Calculated properties

[hybrid DFT (HSE06)] VGeSb [P4/nmm, tetragonal]: density of states within about 0.2 eV of the Fermi level = 0.159 states/eV per atom
[DFT-PBEsol] potassium hydrogen selenite [P1̄, triclinic], (110) slab, slab thickness = 10.0 Å: electron affinity = 2.34 eV
[hybrid DFT (HSE06)] ordered Mg₂.₅Zn₀.₅Ga₂ [P4/mmm, tetragonal]: density of states within about 0.2 eV of the Fermi level = 0.299 states/eV per atom
[AM05] La₆YS₈ [I4/mmm, tetragonal], Yᵢ[0] defect, simulation box of 30 atoms: density of states within about 0.4 eV of the Fermi level = 0.499 states/eV per atom
[DFT (r2SCAN)] half-Heusler ScNiSb [F4̄3m, cubic], (110) slab, slab thickness = 6.4 Å: surface energy = 1.52 J/m²
[r2SCAN+D3(BJ)] Zr₃NbSe₈ [R3̄m, rhombohedral], atomically thin sheet, 1-layer-thick film: cleavage energy = 0.34 J/m²
[hybrid DFT (HSE06)] LaIrSbO₆ [P312, trigonal], (112̄0) slab, slab thickness = 10.6 Å (remark: doubtful: it includes the strain energy of another functional's geometry): surface energy = 1.32 J/m²
[hybrid DFT (HSE06)] Nb₃Cr [Fm3̄m, cubic], V_Cr[0] defect, simulation box of 32 atoms: density of states within about 0.4 eV of the Fermi level = 0.990 states/eV per atom